{"formula": "ordered Ba0.2Ca0.8Pd", "sg": "P4/mmm, No. 123", "case": "gold-for-palladium substitution (Au_Pd) (13-fold site), sublattice concentration 1/20", "xc": "BEEF-vdW", "remark": "doubtful: it includes the strain energy of another functional's geometry", "substitutional energy [eV]": -0.43}
{"formula": "H6AlO4I", "sg": "C2/c, No. 15", "case": "mercury-for-aluminum substitution (Hg_Al), sublattice concentration 1/4", "xc": "LDA", "remark": "doubtful: it includes the strain energy of another functional's geometry", "substitutional energy [eV]": 9.36}